First-principles data

formula	symmetry	system	functional	calculated band gap E<sub>g</sub> [eV]
BaCaSb (barium calcium antimonide)	P4/nmm, #129	(100) face, d<sub>slab</sub> = 4.9 Å	hybrid DFT (HSE06)	0.00